Simulation summary

Sc2InGaO6 (R3) | HSE06 hybrid DFT (remark: doubtful: it includes the strain energy of another functional's geometry) | energy of mixing ΔE_mix (reference states: ScInO3 and ScGaO3, both in space group R3c): 12.00 meV atom⁻¹